formula & symmetry & case & method & calculated band-gap energy [eV] \\
\hline
Pb6 S2 Se1 Te3 & C2/m & -0.75% biaxial strain in the (001) plane & PBEsol & 0.3 \\